Computed values

r2SCAN run on orthorhombic Ba₂Rh₅Si₄ in Fmmm finished: abs. cross section per particle volume (small sphere in water, 400–700 nm) = 22 μm²/μm³, abs. cross section per particle volume (small sphere in water, 700–1350 nm) = 6.3 μm²/μm³
r2SCAN run on monoclinic Sc₂Hf₂N₃ in C2/m finished: abs. cross section per particle volume (small sphere in water, 400–700 nm) = 21 μm²/μm³, abs. cross section per particle volume (small sphere in water, 700–1350 nm) = 7.3 μm²/μm³
r2SCAN run on hexagonal Sc₂Pd in P6̄2m finished: abs. cross section per particle volume (small sphere in water, 400–700 nm) = 18 μm²/μm³, abs. cross section per particle volume (small sphere in water, 700–1350 nm) = 7.5 μm²/μm³
r2SCAN run on tetragonal Mn₂AlB₂ in P4/mbm finished: abs. cross section per particle volume (small sphere in water, 400–700 nm) = 13 μm²/μm³, abs. cross section per particle volume (small sphere in water, 700–1350 nm) = 3.9 μm²/μm³
r2SCAN run on orthorhombic NbRhAs in Pnma finished: abs. cross section per particle volume (small sphere in water, 400–700 nm) = 11 μm²/μm³, abs. cross section per particle volume (small sphere in water, 700–1350 nm) = 4.1 μm²/μm³
r2SCAN run on Ca2ZrNbN4 in P2/m finished: abs. cross section per particle volume (small sphere in water, 400–700 nm) = 5.8 μm²/μm³, abs. cross section per particle volume (small sphere in water, 700–1350 nm) = 21 μm²/μm³
r2SCAN run on monoclinic MgGa₄Al in C2/m finished: abs. cross section per particle volume (small sphere in water, 400–700 nm) = 4.7 μm²/μm³, abs. cross section per particle volume (small sphere in water, 700–1350 nm) = 1.3 μm²/μm³
r2SCAN run on tetragonal Pd₂Ag₃ in P4/mmm finished: abs. cross section per particle volume (small sphere in water, 400–700 nm) = 23 μm²/μm³, abs. cross section per particle volume (small sphere in water, 700–1350 nm) = 5.3 μm²/μm³